First-principles data

PET-MAD-S 1.6 (machine-learned potential) predicts that Ge4SSeTe2 [R-3m] (remark: without LO-TO splitting) has a maximum zone-center phonon frequency (no LO-TO splitting) of 232 cm⁻¹. HSE gives AgCl$_4$In [#82] (at p = 6 GPa) (remark: doubtful: it relaxed to a cell whose proportions differ from the given one's by over 8%) a lowest zone-centre optic mode frequency (negative when imaginary) of 39.19 cm⁻¹. HSE gives CoMoPt$_2$ [#123] a bulk modulus B$_0$ of 231 GPa. GGA-PBEsol predicts that Sc3CuO6 [P-1] (+3% biaxial strain in the (010) plane, other dimensions held) has a lowest zone-centre optic mode frequency (negative when imaginary) of 144.9 cm⁻¹. LDA predicts that KBrCl2 [P63/mmc] has an atomic volume of 36.1 Å^3/atom. r²SCAN+SOC predicts that Al5P2AsBi2 [C2] (remark: doubtful) has an electron effective mass of 0.34 m_e. TASK gives Pb$_4$S$_5$Zn [#119] a calculated E$_g$^dir of 1.850 eV. HSE06+D3 predicts that alpha-oxygen [#12] (at p = 1.5 GPa) (remark: doubtful: two programs disagree under rVV10) has a b of 3.201 Å and a mean nearest-neighbor separation of 1.208 Å. rev-vdW-DF2 gives Ge$_3$SiTa$_4$Ti$_4$ [#38] ((100) in-plane biaxial strain of +2.4%) a DOS within ~0.4 eV of E$_F$ of 0.644 states/eV per atom, a strain energy per atom of 20.74 meV per atom and an average in-plane normal stress (+ tensile, − compressive) of 7.732 GPa. PET-OMAD-S (machine-learned potential) predicts that AuTi$_3$ [#123] has a lowest zone-centre optic mode frequency (negative when imaginary) of 95.52 cm⁻¹. LDA predicts that Al$_2$Se$_4$Te [#87] has an atomic volume of 24.1 Å^3/atom. mBEEF predicts that IrSn$_2$ [#225] has a formation energy from the elements of -0.37 eV/atom. GGA-PBEsol gives BrClH$_2$K$_4$O$_2$ [#6] a lowest zone-centre optic mode frequency (negative when imaginary) of 51.42 cm⁻¹, a direction-averaged optical dielectric constant of 2.502 and a polarization-averaged long-wavelength refractive index of 1.582. r²SCAN predicts that Ba$_2$F$_2$S [#164] has a lowest zone-centre optic mode frequency (negative when imaginary) of 75.55 cm⁻¹, a mean phonon thermal conductivity κ$_{ph}$ at a temperature of 300 K of 4.971 W/(m·K), a κ$_L$ (⊥ c, 300 K) of 4.884 W/(m·K), a lattice thermal conductivity κ$_L$ along c at 300 K of 5.146 W/(m·K) and a mean phonon thermal conductivity κ$_{ph}$ at 300 K, excluding phonon-isotope scattering of 4.986 W/(m·K). rev-vdW-DF2 predicts that Al$_4$GeLa$_2$SiZn$_2$ [#38] has a formation energy from the elements of -0.45 eV/atom. GGA-PBEsol predicts that Sc2Zn3Al [Cm] has a longitudinal acoustic velocity (polycrystalline average) of 5.481 km/s, a shear sound speed (polycrystalline) of 3.137 km/s and a Debye temperature (elastic) of 403.0 K. r²SCAN predicts that Pb$_3$S$_5$SeSn$_3$ [#8] (+1.5% biaxial (100) strain at constant perpendicular cell length) has a lowest zone-centre optic mode frequency (negative when imaginary) of 36.59 cm⁻¹. SevenNet-0 (machine-learned potential) gives ordered Hf$_{0.5}$Ti$_{0.5}$Ru [#225] ((001) in-plane biaxial strain of -1.2%) (remark: without LO-TO splitting) a maximum zone-center phonon frequency (no LO-TO splitting) of 177 cm⁻¹. optB86b-vdW predicts that IrMnNiTi [#47] (remark: not the ground state; doubtful: it includes the strain energy of another functional's geometry) has a formation energy from the elements of -0.45 eV/atom. HSE predicts that ordered Sc$_{0.5}$Ga$_{0.5}$N [#8] has a calculated band gap E$_g$ of 3.01 eV. PET-MAD-S 1.6+D3(BJ) (machine-learned potential) gives Ba4Au2AsP [P2/m] an atomic volume of 36.1 Å^3/atom. HSE predicts that AuCoSe$_2$ [#194] (lattice parameters set to AuCoS$_2$ values) (remark: doubtful) has a calculated band gap E$_g$ of 0.42 eV. r²SCAN gives SnGeS4 [P-42c] (remark: doubtful) an electron effective mass of 0.27 m_e. vdW-DF gives Ag$_3$Te$_4$V [#215] an atomic volume of 35.2 Å^3/atom.